Calculated properties

DFT-PBEsol run on Cu diffusion along the (10-12)[1-210] symmetric tilt grain boundary in hcp Ru (remark: the same calculation in r2SCAN missed its lab check) finished: Cu_Ru–V_Ru pair migration barrier along [1-210] = 2.47 eV, Cu_Ru–V_Ru pair migration barrier along [10-1-1] = 2.69 eV, Em of the Cu interstitial/interstitialcy along [1-210] = 0.73 eV